cubic CuAl (space group No. 221) was studied in r2SCAN (remark: elastically unstable), where its elastic constant (C11) equals 132 GPa, its elastic constant (C12) equals 136 GPa and its elastic constant (C44) equals 59.8 GPa.